Relaxed structures from a DFT study of C on Si's site near the interface of SiO2 on the polar faces of 4H-SiC (model 3)

They can include metastable forms and reference structures, such as a clean host or a free molecule. Learned potentials proposed many of the starting structures, and made any amorphous part.

A periodic cell (C92H8O62Si118), relaxed in r2SCAN:
280
Lattice="11.0972 0 0 -0.4268 11.089 0 -0.2774 0.1456 26.3739" pbc="T T T"
C 4.117 4.492 0.591
C 3.274 7.482 0.589
C 0.038 0.049 0.745
C 8.032 0.786 0.665
C 5.029 1.522 0.692
C 1.958 2.179 0.747
C 10.129 3.009 0.721
C 7.133 3.763 0.663
C 1.153 5.217 0.738
C 5.51 9.643 0.674
C 9.296 5.965 0.782
C 6.312 6.706 0.754
C 0.334 8.17 0.786
C 8.51 8.977 0.813
C 2.416 10.407 0.839
Si 3.715 2.749 1.224
Si 9.771 1.259 1.266
Si 6.738 2.025 1.298
Si 0.725 3.494 1.327
Si 8.846 4.239 1.308
Si 5.846 4.977 1.29
Si 2.865 5.735 1.257
Si 8.028 7.2 1.336
Si 5.012 7.938 1.295
Si 4.19 10.881 1.276
Si -0.106 6.453 1.357
Si 2.029 8.654 1.369
Si 10.229 9.442 1.398
Si 7.175 10.181 1.361
Si 1.624 0.54 1.615
C 9.731 1.271 3.196
C 6.728 2.017 3.192
C 3.724 2.756 3.159
C 0.747 3.493 3.224
C 8.855 4.232 3.207
C 5.859 4.975 3.186
C 2.885 5.725 3.173
C -0.097 6.454 3.245
C 8.017 7.211 3.225
C 5.011 7.936 3.195
C 7.168 10.158 3.236
C 4.171 10.883 3.196
C 2.04 8.661 3.259
C 10.178 9.42 3.279
C 1.616 0.538 3.407
Si 6.303 0.293 3.842
Si 8.441 2.504 3.829
Si 5.439 3.25 3.811
Si 2.46 3.995 3.821
Si 7.577 5.469 3.829
Si 4.585 6.21 3.824
Si 6.725 8.427 3.843
Si 3.346 1.043 3.879
Si 0.312 1.788 3.901
Si 10.565 4.731 3.852
Si 1.611 6.938 3.865
Si 9.727 7.691 3.873
Si 3.744 9.163 3.856
Si 0.768 9.88 3.94
Si 8.881 10.648 3.867
C 6.304 0.288 5.74
C 8.441 2.505 5.732
C 5.447 3.249 5.717
C 2.466 3.993 5.73
C 7.581 5.469 5.73
C 4.59 6.21 5.725
C 6.724 8.422 5.742
C 3.333 1.038 5.77
C 0.324 1.78 5.785
C 10.575 4.733 5.751
C 1.614 6.944 5.761
C 9.722 7.689 5.768
C 3.743 9.166 5.755
C 0.764 9.894 5.817
C 8.872 10.641 5.764
Si 6.729 2.015 6.349
Si 5.87 4.977 6.346
Si 1.615 0.545 6.403
Si 9.716 1.278 6.382
Si 3.746 2.767 6.365
Si 0.76 3.508 6.381
Si 8.866 4.236 6.354
Si 2.892 5.715 6.371
Si -0.093 6.459 6.386
Si 8.01 7.194 6.366
Si 5.017 7.928 6.37
Si 2.045 8.662 6.407
Si 10.146 9.409 6.411
Si 7.161 10.143 6.371
Si 4.175 10.886 6.382
C 6.729 2.01 8.236
C 8.875 4.24 8.24
C 5.869 4.978 8.236
C 1.61 0.544 8.302
C 9.722 1.273 8.262
C 3.741 2.764 8.251
C 0.766 3.506 8.274
C 2.889 5.718 8.266
C -0.088 6.469 8.279
C 8.017 7.195 8.253
C 5.014 7.925 8.263
C 2.039 8.666 8.301
C 10.149 9.413 8.306
C 7.163 10.135 8.264
C 4.167 10.881 8.269
Si 7.16 3.745 8.84
Si 10.992 0.051 8.934
Si 8.018 0.776 8.874
Si 5.013 1.526 8.87
Si 2.046 2.275 8.913
Si 10.15 2.996 8.877
Si 4.159 4.483 8.885
Si 1.185 5.235 8.908
Si 9.301 5.971 8.883
Si 6.312 6.704 8.872
Si 3.31 7.432 8.926
Si 0.334 8.19 8.949
Si 8.448 8.907 8.924
Si 5.452 9.647 8.887
Si 2.462 10.389 8.922
C 7.163 3.747 10.706
C 8.018 0.765 10.758
C 5.008 1.52 10.756
C 2.051 2.281 10.823
C 10.152 2.987 10.763
C 4.151 4.484 10.782
C 1.18 5.242 10.807
C 9.316 5.975 10.767
C 6.319 6.707 10.754
C 3.301 7.428 10.846
C 8.46 8.896 10.839
C 5.453 9.638 10.772
C 2.458 10.389 10.826
C -0.111 0.06 10.853
C 0.338 8.205 10.873
Si 6.732 2.015 11.3
Si 8.88 4.242 11.322
Si 5.879 4.979 11.32
Si 1.612 0.551 11.433
Si 3.775 2.767 11.445
Si 0.744 3.519 11.394
Si 8.025 7.151 11.446
Si 5.028 7.911 11.404
Si 7.163 10.128 11.399
Si 4.182 10.873 11.388
Si 9.682 1.293 11.454
Si 2.874 5.698 11.472
Si -0.091 6.474 11.464
Si 2.045 8.679 11.524
Si 10.149 9.43 11.525
C 6.731 1.99 13.113
C 8.907 4.25 13.139
C 5.858 4.985 13.138
C 1.616 0.587 13.324
C 0.72 3.536 13.278
C 5.026 7.878 13.279
C 7.151 10.107 13.272
C 4.203 10.861 13.265
C 9.646 1.314 13.438
C 3.811 2.763 13.423
C 2.864 5.674 13.449
C -0.076 6.485 13.361
C 8.025 7.109 13.373
C 2.068 8.696 13.501
C 10.152 9.46 13.488
Si 6.332 0.322 13.781
Si 0.283 1.827 13.813
Si 3.389 1.001 13.881
Si 8.288 2.668 13.902
Si 5.667 3.3 13.908
Si 2.418 3.907 13.93
Si 10.501 4.777 13.921
Si 7.544 5.265 13.9
Si 4.637 6.138 13.887
Si 6.741 8.348 13.864
Si 9.714 7.674 14.03
Si 3.853 9.147 13.991
Si 8.78 10.652 14.036
Si 1.599 6.948 14.1
Si 0.789 9.991 14.077
C 7.166 3.735 15.13
O 6.426 0.518 15.394
O 3.46 0.796 15.506
O 0.39 2.016 15.503
O 10.248 4.866 15.509
O 4.817 5.943 15.498
H 9.707 7.649 15.507
O 6.687 8.243 15.486
O 4.209 9.14 15.622
O 2.167 3.422 15.662
O 1.571 6.952 15.749
O 0.948 10.326 15.729
O 8.444 10.657 15.659
C 1.444 2.451 16.095
H 7.22 3.719 16.214
Si 5.538 8.734 16.521
Si 7.09 11.098 16.48
Si 2.395 0.206 16.554
O 1.816 1.742 17.107
Si 4.682 6.04 17.105
Si 10.257 4.682 17.178
Si 1.676 6.379 17.293
O 6.284 9.94 17.303
O 7.87 1.226 17.431
O 0.728 5.119 17.513
O 3.166 5.824 17.533
O 5.179 7.53 17.53
O 9.792 3.288 17.622
O 5.528 4.869 17.803
O 2.604 10.665 17.849
O 9.472 5.996 17.851
O 1.482 7.545 18.415
Si 7.708 1.76 18.922
O 7.091 3.25 19.06
Si 5.726 4.095 19.211
Si 9.539 6.411 19.405
Si 2.559 10.54 19.468
O 4.473 3.122 19.564
O 6.595 0.773 19.65
O 10.33 7.823 19.66
O 9.064 1.558 19.774
Si 0.809 8.16 19.765
O 3.853 9.639 19.841
O 1.185 9.749 19.817
O 8.039 6.641 19.938
O 3.026 0.932 20.127
O 10.322 5.251 20.263
O 5.867 5.2 20.384
O 5.801 7.853 20.528
Si 3.863 2.191 20.752
Si 6.69 6.532 20.79
Si 4.764 8.984 21.019
Si 6.332 0.654 21.247
O 1.328 7.576 21.197
Si 9.104 1.695 21.368
O 5.059 1.569 21.648
O 2.961 3.098 21.733
Si 10.357 4.553 21.716
O 5.607 10.205 21.683
O 9.494 3.194 21.781
O 10.159 0.66 22.017
O 7.646 1.266 21.977
O 3.746 8.271 22.046
O 2.908 5.757 22.095
O 0.735 4.28 22.307
Si 2.476 7.309 22.302
O 7.079 6.385 22.362
Si 2.327 4.319 22.573
O 9.626 5.565 22.73
O 8.734 9.638 23.255
Si 8.247 5.992 23.399
Si 9.505 11.053 23.443
O 2.019 7.593 23.872
O -0.125 10.996 24.122
O 2.69 4.224 24.175
O 8.661 7.267 24.29
Si 8.06 8.731 24.413
O 9.04 0.828 24.474
O 7.765 4.907 24.476
O 6.452 8.614 24.523
O 5.27 4.122 24.599
O 7.141 2.426 24.659
O 3.96 9.115 24.695
O 5.964 11.1 24.664
O 4.095 6.413 24.765
Si 3.909 4.826 25.087
Si 3.173 7.732 25.054
Si 7.598 0.99 25.182
Si 6.756 3.877 25.178
Si 5.389 9.673 25.19
Si 0.824 0.384 25.561
O 1.364 1.96 25.7
O 8.55 9.42 25.788
O 1.75 10.543 25.789
H 4.759 1.648 25.967
H 9.886 3.176 25.996
H 0.823 5.356 26.012
H 6.054 6.854 26.033
H 9.05 6.129 26.066
H 0.057 8.328 26.062

A periodic cell (C92H8O62Si118, charge -1, net moment 1 μB), relaxed in r2SCAN:
280
Lattice="11.0972 0 0 -0.4268 11.089 0 -0.2774 0.1456 26.3739" pbc="T T T"
C 4.122 4.485 0.574
C 3.27 7.479 0.588
C 8.036 0.777 0.662
C 5.03 1.514 0.693
C 1.956 2.171 0.75
C 10.129 3 0.731
C 7.144 3.758 0.665
C 1.151 5.208 0.741
C 5.514 9.637 0.683
C 0.036 0.041 0.754
C 9.295 5.957 0.794
C 6.312 6.7 0.76
C 0.331 8.162 0.793
C 8.509 8.97 0.817
C 2.415 10.4 0.846
Si 3.715 2.743 1.219
Si 2.866 5.727 1.25
Si 9.769 1.25 1.274
Si 6.742 2.017 1.294
Si 0.724 3.485 1.335
Si 8.848 4.231 1.322
Si 5.849 4.968 1.288
Si 8.027 7.193 1.344
Si 5.011 7.932 1.299
Si 4.19 10.873 1.281
Si -0.107 6.444 1.367
Si 2.027 8.646 1.376
Si 10.225 9.434 1.406
Si 7.177 10.175 1.368
Si 1.623 0.531 1.621
C 9.724 1.26 3.203
C 6.723 2.006 3.192
C 3.717 2.747 3.158
C 0.741 3.483 3.231
C 8.849 4.221 3.218
C 5.853 4.963 3.186
C 2.88 5.713 3.171
C 8.011 7.201 3.232
C 5.004 7.926 3.199
C 7.162 10.148 3.243
C 4.164 10.873 3.2
C -0.103 6.443 3.253
C 2.033 8.65 3.265
C 10.171 9.409 3.286
C 1.608 0.527 3.413
Si 6.296 0.283 3.849
Si 8.433 2.492 3.838
Si 5.431 3.239 3.815
Si 2.453 3.985 3.826
Si 7.569 5.458 3.837
Si 4.577 6.198 3.829
Si 3.338 1.032 3.885
Si 0.305 1.776 3.91
Si 10.558 4.72 3.864
Si 1.605 6.926 3.872
Si 9.719 7.679 3.884
Si 6.717 8.417 3.852
Si 3.736 9.152 3.864
Si 0.761 9.869 3.95
Si 8.874 10.636 3.878
C 6.291 0.274 5.746
C 8.427 2.491 5.739
C 5.434 3.235 5.72
C 2.452 3.98 5.734
C 7.567 5.455 5.736
C 4.576 6.195 5.73
C 6.711 8.408 5.749
C 3.32 1.025 5.775
C 0.311 1.767 5.792
C 10.561 4.719 5.76
C 1.6 6.929 5.768
C 9.709 7.675 5.777
C 3.729 9.152 5.761
C 0.751 9.88 5.825
C 8.86 10.627 5.773
Si 1.601 0.531 6.416
Si 9.703 1.264 6.394
Si 6.715 2.001 6.358
Si 3.732 2.753 6.374
Si 0.746 3.493 6.394
Si 8.852 4.222 6.367
Si 5.855 4.963 6.355
Si 2.877 5.7 6.382
Si -0.107 6.444 6.4
Si 7.996 7.179 6.378
Si 5.002 7.914 6.38
Si 2.03 8.647 6.421
Si 10.133 9.393 6.426
Si 7.146 10.129 6.382
Si 4.16 10.872 6.391
C 6.71 1.994 8.241
C 8.855 4.223 8.249
C 5.848 4.962 8.242
C 1.591 0.527 8.31
C 9.703 1.256 8.27
C 3.72 2.748 8.255
C 0.745 3.49 8.282
C 2.867 5.701 8.274
C -0.108 6.451 8.291
C 7.997 7.178 8.262
C 4.993 7.908 8.27
C 2.019 8.648 8.311
C 10.131 9.394 8.318
C 7.144 10.118 8.27
C 4.146 10.864 8.273
Si 7.997 0.758 8.886
Si 4.991 1.509 8.879
Si 2.025 2.258 8.928
Si 10.129 2.978 8.894
Si 7.138 3.729 8.852
Si 4.137 4.466 8.897
Si 1.163 5.215 8.927
Si 9.28 5.954 8.9
Si 6.29 6.688 8.885
Si 3.288 7.414 8.943
Si 8.427 8.89 8.939
Si 5.431 9.631 8.898
Si 2.441 10.371 8.939
Si 0.314 8.168 8.97
Si 10.545 11.122 8.951
C 7.135 3.73 10.716
C 7.992 0.745 10.763
C 4.98 1.502 10.755
C 2.023 2.263 10.829
C 10.123 2.966 10.774
C 4.122 4.466 10.785
C 1.15 5.218 10.822
C 9.287 5.955 10.784
C 6.292 6.69 10.762
C 5.426 9.621 10.777
C 2.432 10.367 10.839
C 3.274 7.406 10.857
C 0.312 8.175 10.894
C 8.434 8.877 10.85
C 10.534 11.127 10.862
Si 6.703 1.994 11.307
Si 8.852 4.219 11.341
Si 5.846 4.963 11.331
Si 0.714 3.494 11.425
Si 4.999 7.896 11.418
Si 7.134 10.11 11.413
Si 4.157 10.859 11.403
Si 1.585 0.535 11.453
Si 9.655 1.27 11.476
Si 3.746 2.749 11.459
Si 2.844 5.673 11.497
Si -0.121 6.44 11.496
Si 7.995 7.134 11.465
Si 2.02 8.655 11.548
Si 10.126 9.408 11.541
C 6.695 1.972 13.113
C 5.816 4.973 13.146
C 8.867 4.225 13.159
C 1.588 0.568 13.327
C 0.68 3.506 13.291
C 4.993 7.867 13.288
C 7.118 10.086 13.281
C 4.176 10.851 13.274
C 9.611 1.284 13.438
C 3.78 2.748 13.402
C -0.12 6.439 13.404
C 7.988 7.091 13.392
C 2.827 5.64 13.453
C 2.037 8.665 13.526
C 10.128 9.432 13.49
Si 6.307 0.308 13.804
Si 3.353 0.999 13.889
Si 0.252 1.802 13.883
Si 8.249 2.635 13.911
Si 5.617 3.278 13.898
Si 7.499 5.243 13.91
Si 4.587 6.128 13.89
Si 6.703 8.334 13.889
Si 2.374 3.856 14.006
Si 10.463 4.715 13.965
Si 9.681 7.654 14.046
Si 3.822 9.145 14.001
Si 8.756 10.622 14.039
Si 1.567 6.901 14.118
Si 0.766 9.981 14.096
C 7.112 3.713 15.129
O 6.457 0.537 15.41
O 3.438 0.81 15.499
O 0.24 2.016 15.516
O 4.756 5.985 15.503
H 9.667 7.63 15.524
O 6.645 8.239 15.513
O 2.136 3.436 15.623
O 10.147 4.72 15.576
O 4.198 9.184 15.619
O 0.923 10.325 15.725
O 8.436 10.569 15.654
O 1.495 6.838 15.769
H 7.117 3.71 16.213
C 1.205 2.613 16.267
Si 2.328 0.286 16.542
Si 5.51 8.789 16.541
Si 7.137 11.134 16.503
O 1.721 1.711 17.136
Si 4.623 6.085 17.108
Si 10.148 4.644 17.232
O 8.11 1.304 17.289
Si 1.616 6.276 17.311
O 6.291 9.985 17.317
O 3.121 5.755 17.546
O 5.069 7.594 17.537
O 0.62 5.037 17.594
O 9.455 3.327 17.784
O 5.566 4.984 17.78
O 2.589 10.673 17.79
O 9.415 5.982 17.884
O 1.448 7.478 18.4
Si 8.266 2.231 18.624
O 7.264 3.495 18.977
Si 5.819 4.157 19.148
O 6.984 1.072 19.448
O 4.57 3.149 19.414
Si 9.536 6.432 19.435
Si 2.592 10.567 19.397
O 9.391 1.787 19.743
O 10.359 7.822 19.686
Si 0.847 8.162 19.747
O 3.887 9.649 19.739
O 1.232 9.746 19.784
O 8.051 6.694 19.977
O 3.096 0.959 20.075
O 10.301 5.237 20.26
O 5.877 5.215 20.383
Si 3.982 2.231 20.624
O 5.806 7.851 20.562
Si 6.695 6.535 20.814
Si 4.835 9.088 20.932
Si 6.552 0.796 20.95
O 1.41 7.581 21.167
Si 9.255 1.751 21.331
O 5.231 1.631 21.443
O 5.772 10.326 21.387
O 3.113 3.179 21.625
Si 10.458 4.595 21.735
O 7.783 1.34 21.884
O 9.684 3.198 21.911
O 10.231 0.633 21.994
O 3.792 8.454 22.021
O 3.092 5.854 22.067
O 0.89 4.42 22.21
Si 2.588 7.395 22.259
O 7.123 6.345 22.379
Si 2.484 4.399 22.476
O 9.719 5.613 22.747
O 8.739 9.63 23.254
Si 8.31 5.979 23.402
Si 9.512 11.051 23.417
O 2.079 7.623 23.828
O 2.785 4.248 24.093
O -0.132 10.975 24.135
O 8.666 7.261 24.311
Si 8.065 8.728 24.413
O 9.046 0.827 24.452
O 7.872 4.862 24.473
O 6.455 8.607 24.525
O 5.341 4.194 24.591
O 7.128 2.414 24.667
O 3.966 9.138 24.714
O 5.977 11.09 24.665
O 4.125 6.442 24.784
Si 3.185 7.748 25.049
Si 3.953 4.847 25.065
Si 7.609 0.981 25.171
Si 6.807 3.883 25.175
Si 5.402 9.672 25.198
Si 0.817 0.375 25.565
O 1.357 1.954 25.704
O 8.546 9.419 25.792
O 1.745 10.538 25.798
H 4.762 1.637 25.967
H 9.882 3.169 26.006
H 0.814 5.345 26.016
H 6.056 6.853 26.039
H 9.047 6.117 26.078
H 0.052 8.32 26.069

A periodic cell (C92H8O62Si118), relaxed in r2SCAN:
280
Lattice="11.0972 0 0 -0.4268 11.089 0 -0.2774 0.1456 26.3739" pbc="T T T"
C 4.125 4.487 0.577
C 3.271 7.482 0.592
C 8.037 0.779 0.663
C 5.031 1.517 0.693
C 10.13 3.003 0.732
C 7.146 3.76 0.666
C 1.152 5.211 0.742
C 5.514 9.639 0.684
C 0.037 0.044 0.754
C 1.957 2.174 0.75
C 9.296 5.96 0.795
C 6.313 6.703 0.761
C 0.332 8.165 0.794
C 8.509 8.972 0.818
C 2.416 10.403 0.848
Si 3.716 2.745 1.219
Si 2.867 5.73 1.25
Si 9.77 1.253 1.272
Si 6.743 2.02 1.293
Si 0.725 3.488 1.334
Si 8.85 4.234 1.321
Si 5.851 4.971 1.288
Si 8.027 7.196 1.344
Si 5.012 7.935 1.3
Si 4.191 10.876 1.28
Si -0.106 6.447 1.365
Si 2.027 8.65 1.376
Si 10.226 9.437 1.405
Si 7.177 10.178 1.367
Si 1.623 0.535 1.621
C 9.724 1.264 3.205
C 6.723 2.01 3.194
C 3.717 2.75 3.16
C 0.741 3.486 3.232
C 8.85 4.225 3.22
C 5.853 4.967 3.188
C 2.88 5.717 3.173
C 8.01 7.205 3.235
C 5.004 7.93 3.201
C 7.162 10.152 3.244
C 4.164 10.877 3.202
C -0.103 6.447 3.254
C 2.033 8.654 3.267
C 10.17 9.413 3.288
C 1.608 0.532 3.415
Si 6.296 0.287 3.847
Si 8.433 2.496 3.836
Si 5.431 3.243 3.813
Si 2.453 3.989 3.824
Si 7.569 5.462 3.836
Si 4.577 6.201 3.826
Si 6.717 8.421 3.85
Si 3.338 1.036 3.883
Si 0.304 1.78 3.908
Si 10.558 4.724 3.862
Si 1.605 6.93 3.87
Si 9.719 7.684 3.881
Si 3.736 9.156 3.862
Si 0.76 9.873 3.948
Si 8.873 10.64 3.876
C 6.29 0.279 5.748
C 8.426 2.496 5.741
C 5.433 3.24 5.722
C 2.451 3.985 5.736
C 7.566 5.46 5.738
C 4.575 6.2 5.731
C 3.318 1.03 5.777
C 0.309 1.771 5.794
C 10.56 4.724 5.762
C 1.599 6.934 5.769
C 9.708 7.68 5.778
C 6.71 8.414 5.75
C 3.728 9.157 5.763
C 0.749 9.885 5.826
C 8.859 10.632 5.774
Si 1.599 0.536 6.411
Si 9.701 1.269 6.391
Si 6.714 2.006 6.355
Si 3.731 2.758 6.37
Si 0.745 3.498 6.389
Si 8.851 4.227 6.363
Si 5.854 4.968 6.351
Si 2.876 5.705 6.377
Si -0.109 6.449 6.395
Si 7.995 7.184 6.374
Si 5.001 7.919 6.376
Si 2.028 8.652 6.416
Si 10.131 9.399 6.422
Si 7.145 10.134 6.379
Si 4.159 10.877 6.388
C 6.708 1.999 8.245
C 5.846 4.968 8.243
C 1.588 0.532 8.313
C 9.7 1.262 8.273
C 3.718 2.753 8.257
C 0.743 3.495 8.285
C 8.853 4.229 8.252
C 2.865 5.708 8.275
C -0.111 6.457 8.291
C 7.995 7.184 8.263
C 4.991 7.914 8.271
C 2.016 8.654 8.312
C 10.128 9.4 8.32
C 7.142 10.124 8.273
C 4.144 10.87 8.277
Si 7.135 3.735 8.849
Si 7.995 0.764 8.883
Si 4.99 1.515 8.875
Si 2.022 2.264 8.921
Si 10.126 2.984 8.888
Si 4.136 4.473 8.889
Si 1.16 5.223 8.918
Si 9.277 5.96 8.895
Si 6.288 6.694 8.88
Si 3.287 7.421 8.935
Si 8.424 8.895 8.935
Si 5.429 9.636 8.894
Si 2.438 10.376 8.934
Si 10.542 11.128 8.945
Si 0.311 8.175 8.964
C 7.131 3.736 10.716
C 7.989 0.752 10.77
C 4.978 1.508 10.759
C 2.019 2.269 10.834
C 10.12 2.974 10.778
C 4.12 4.473 10.785
C 1.146 5.227 10.821
C 9.283 5.962 10.784
C 6.288 6.697 10.764
C 5.424 9.627 10.779
C 2.428 10.373 10.843
C 3.271 7.416 10.856
C 0.308 8.182 10.895
C 8.43 8.884 10.852
C 10.529 11.134 10.867
Si 6.7 2.003 11.307
Si 8.845 4.228 11.335
Si 5.844 4.97 11.326
Si 1.58 0.538 11.443
Si 3.745 2.755 11.443
Si 0.71 3.505 11.408
Si 4.998 7.903 11.414
Si 7.131 10.115 11.412
Si 4.155 10.863 11.396
Si 9.651 1.278 11.469
Si 2.842 5.686 11.475
Si -0.129 6.449 11.489
Si 7.99 7.141 11.461
Si 2.014 8.659 11.541
Si 10.12 9.412 11.537
C 6.691 1.979 13.119
C 5.812 4.98 13.146
C 8.86 4.232 13.155
C 1.581 0.573 13.336
C 0.68 3.519 13.298
C 4.989 7.874 13.288
C 7.115 10.093 13.283
C 4.174 10.854 13.272
C 3.776 2.753 13.413
C 2.826 5.659 13.447
C -0.128 6.446 13.403
C 7.982 7.099 13.394
C 9.609 1.296 13.463
C 2.03 8.669 13.532
C 10.122 9.438 13.496
Si 6.306 0.313 13.807
Si 0.248 1.809 13.833
Si 3.357 0.993 13.874
Si 8.239 2.651 13.918
Si 5.623 3.29 13.905
Si 2.389 3.895 13.922
Si 7.495 5.256 13.909
Si 4.592 6.139 13.891
Si 6.698 8.341 13.892
Si 10.444 4.733 13.96
Si 9.671 7.659 14.049
Si 3.818 9.146 14
Si 8.748 10.621 14.047
Si 1.552 6.907 14.122
Si 0.756 9.975 14.089
C 7.111 3.728 15.135
O 6.446 0.534 15.414
O 3.435 0.811 15.498
O 0.364 2.03 15.53
O 4.742 5.977 15.502
H 9.663 7.631 15.527
O 6.626 8.239 15.516
O 10.136 4.691 15.569
O 4.178 9.193 15.624
O 2.168 3.407 15.657
O 0.922 10.325 15.737
O 8.428 10.564 15.661
O 1.477 6.81 15.77
C 1.444 2.447 16.099
H 7.119 3.726 16.219
Si 2.387 0.2 16.545
Si 5.492 8.785 16.546
Si 7.124 11.126 16.51
O 1.809 1.74 17.114
Si 4.611 6.075 17.11
Si 10.127 4.634 17.234
O 8.103 1.294 17.292
Si 1.596 6.228 17.311
O 6.273 9.981 17.322
O 0.64 4.933 17.532
O 3.107 5.722 17.531
O 5.039 7.59 17.535
O 9.446 3.314 17.773
O 5.553 4.975 17.782
O 2.62 10.661 17.819
O 9.467 5.998 17.884
O 1.396 7.409 18.409
Si 8.229 2.196 18.649
O 7.249 3.483 18.967
Si 5.804 4.145 19.153
O 4.557 3.128 19.41
Si 2.603 10.541 19.438
O 6.985 1.062 19.451
Si 9.544 6.42 19.452
O 9.386 1.783 19.745
O 10.343 7.82 19.722
Si 0.837 8.13 19.764
O 3.898 9.632 19.759
O 1.235 9.715 19.763
O 8.044 6.638 19.961
O 3.085 0.945 20.082
O 10.327 5.224 20.253
O 5.858 5.199 20.388
Si 3.978 2.219 20.634
O 5.824 7.838 20.557
Si 6.695 6.51 20.819
Si 6.557 0.783 20.961
Si 4.856 9.066 20.95
O 1.425 7.567 21.171
Si 9.261 1.748 21.338
O 5.228 1.609 21.438
O 5.79 10.312 21.389
O 3.112 3.166 21.631
Si 10.468 4.59 21.739
O 7.784 1.343 21.883
O 9.688 3.197 21.908
O 10.232 0.627 21.994
O 3.81 8.433 22.03
O 3.1 5.839 22.071
O 0.896 4.411 22.218
Si 2.6 7.38 22.271
O 7.125 6.327 22.378
Si 2.489 4.388 22.489
O 9.722 5.62 22.731
O 8.74 9.628 23.255
Si 8.317 5.972 23.404
Si 9.514 11.047 23.422
O 2.08 7.619 23.83
O 2.793 4.238 24.101
O -0.129 10.976 24.135
O 8.665 7.258 24.308
O 9.046 0.829 24.449
Si 8.064 8.725 24.414
O 7.891 4.85 24.472
O 6.454 8.605 24.523
O 5.351 4.207 24.591
O 7.122 2.411 24.667
O 3.965 9.139 24.714
O 5.979 11.088 24.663
O 4.123 6.443 24.785
Si 3.96 4.849 25.071
Si 3.185 7.75 25.055
Si 7.609 0.981 25.171
Si 6.814 3.883 25.175
Si 5.403 9.671 25.198
Si 0.819 0.378 25.566
O 1.359 1.956 25.705
O 8.545 9.418 25.792
O 1.746 10.539 25.8
H 4.763 1.64 25.968
H 9.883 3.173 26.007
H 0.815 5.348 26.017
H 6.057 6.856 26.04
H 9.048 6.121 26.079
H 0.053 8.324 26.07
